## molybdenum phosphide (space group P-6m2), F bound to the Mo vacancy
RPBE on rescaled r2SCAN geometries results
remark: not checked against measurements
common logarithm of the vacancy content per matrix atom that puts half of the F in F–vacancy complexes at 100 °C: -29.3
common logarithm of the vacancy content per matrix atom that puts half of the F in F–vacancy complexes at 400 °C: -16.7
common logarithm of the vacancy content per matrix atom that puts half of the F in F–vacancy complexes at 800 °C: -10.9

## vanadium disilicide (space group P6222), F bound to the Si vacancy
RPBE on rescaled r2SCAN geometries results
remark: not checked against measurements
common logarithm of the vacancy content per matrix atom that puts half of the F in F–vacancy complexes at 100 °C: -40.5
common logarithm of the vacancy content per matrix atom that puts half of the F in F–vacancy complexes at 400 °C: -22.8
common logarithm of the vacancy content per matrix atom that puts half of the F in F–vacancy complexes at 800 °C: -14.5